DFT results

- TiCrIr6 [P-6m2, hexagonal], neutral chromium antisite on the iridium site (site 1 of 2), 24-atom supercell, elemental reference states: r2SCAN+rVV10 (remark: doubtful: it includes the strain energy of another functional's geometry) formation enthalpy 0.31 eV
- Sc6SnGeN [F-43m, cubic]: PET-MAD-S 1.6 (machine-learned potential) ΔHf -0.89 eV per atom
- B2 CoGa [Pm-3m, cubic], aluminum substituting for cobalt, on 1 of 16 sublattice sites: rev-vdW-DF2 mean density of states in a window of roughly ±0.4 eV centred on EF 0.574 states/eV per atom, spin polarization ratio near the Fermi energy 10.33 %, total spin moment per cell 3.977 μ_B, highest spin moment of any atom 0.388 μ_B
- Fe7Si [I4/mmm]: r2SCAN mean density of states in a window of roughly ±0.2 eV centred on EF 0.646 states/eV per atom, spin polarization ratio near the Fermi energy -44.32 %, highest spin moment of any atom 2.568 μ_B
- Mg4PdPtH8 [Cmmm, orthorhombic]: SCAN mean density of states in a window of roughly ±0.4 eV centred on EF 0.089 states/eV per atom
- La6GeP2Te3 [P-1, triclinic], neutral tellurium vacancy (site 1 of 2), 36-atom supercell, elemental reference states: PBEsol formation enthalpy 3.89 eV
- ordered Hf0.5Zr0.5Ga [I-4m2, tetragonal]: MACE-MPA-0 (machine-learned potential) softest optical mode frequency at q = 0 (negative if unstable) 52.86 cm-1
- FeNi3S4 [P-43m, cubic]: r2SCAN (remark: doubtful) length of lattice vector a 5.143 angstrom
- LaZnSi [I41md]: HISS mean density of states in a window of roughly ±0.4 eV centred on EF 0.478 states/eV per atom
- RuPt8 [I4/mmm]: HSE06 computed energy gap 0.00 eV
- Na2LiRhH6 [Fm-3m, cubic]: HSE06 computed energy gap 4.28 eV
- stannite-type Cu2ZnGeTe4, palladium substituting for copper, on 1 of 10 sublattice sites: LDA (remark: doubtful: it includes the strain energy of another functional's geometry) substitution energy 0.11 eV
- RbK2LaI6 [R3, rhombohedral], neutral iodine vacancy (site 2 of 2), periodic cell with 30 atoms: r2SCAN+D4 total spin moment per cell 0.999 μ_B, highest spin moment of any atom 0.295 μ_B
- RhPt2Pd8 [C2/m], (001) surface, 17.7 Å film: HSE06 mean density of states in a window of roughly ±0.2 eV centred on EF 1.112 states/eV per atom
- ordered Bi2Se0.5Te2.5 [P2/m, monoclinic]: HSE06+D3 lowest photon energy hν with α ≥ 10 μm⁻¹ 1.582 eV, reflectance (589 nm) 57.88 %, refractive index at a wavelength of 589 nm 6.411, refractive index at a wavelength of 193 nm 0.920, extinction coefficient k at 193 nm 1.294
- NbNiSi [Pnma], (001) surface, 7.0 Å film: vdW-DF-cx computed energy gap 0.00 eV
- Pb2Sn2SeTe3 [R3m]: PET-OMat-S (machine-learned potential) bulk elastic modulus 28 GPa
- V4Pt [R-3m, rhombohedral], (10-11) face, 10.5 Å thick film: r2SCAN mean density of states in a window of roughly ±0.2 eV centred on EF 0.997 states/eV per atom
- ordered Hg0.5Zn0.5Se0.5Te0.5 [Pm, monoclinic], neutral tellurium vacancy (next to 2 Hg and 2 Zn), 24-atom supercell, elemental reference states: HSE06 (remark: doubtful: it includes the strain energy of another functional's geometry) formation enthalpy 1.88 eV
- RuGaO4, (001)-oriented film, approximately 8 Å in thickness, {101}-oriented in the parent tetragonal frame, selenium in place of the outermost oxygen: PBEsol WF 5.10 eV
- Hf5TiCN5 [Pm], neutral N vacancy (site 1 of 5), 24-atom cell, from the pure elements: PBEsol formation enthalpy 3.21 eV
- Li2SnF6 [P42/mnm], (001) surface, 18.4 Å film: r2SCAN EA 2.92 eV
- Cr3Si-type Ti3Pt, zinc substituting for platinum, on 1 of 8 sublattice sites: PBEsol mean density of states in a window of roughly ±0.4 eV centred on EF 1.196 states/eV per atom
- PtSTe [P21/m]: TM mean density of states in a window of roughly ±0.2 eV centred on EF 0.305 states/eV per atom
- Mg2Ge [P-62m, hexagonal], (10-10) face, 18.5 Å thick film: HSE12 (remark: doubtful) WF 3.64 eV
- Sm2CN2O2, (11-20) film, about 10 Å thick, with Y for the outermost Sm: PBEsol WF 4.00 eV
- Na2ZrCl6 [R-3], sheet, 4 layers: LDA (remark: doubtful) electron band mass 2.12 m_e
- Pt4NiAu [P4/mmm, tetragonal]: PBEsol softest optical mode frequency at q = 0 (negative if unstable) 55.55 cm-1
- HfPd3Al2 [P-3m1, trigonal]: SevenNet-0 (machine-learned potential) bulk elastic modulus 162 GPa
- Cd2OS [Cm], (010) surface, 7.7 Å film: HSE06 surface energy per unit area 0.45 J/m^2
- SrCa2Zn2Ga2 [R-3m, rhombohedral], (11-20) face, 9.0 Å thick film: r2SCAN WF 3.29 eV
- BaZrP2 [R-3m], (11-20) surface, 9.8 Å film: r2SCAN+SOC (remark: doubtful: it includes the strain energy of another functional's geometry) surface energy per unit area 0.90 J/m^2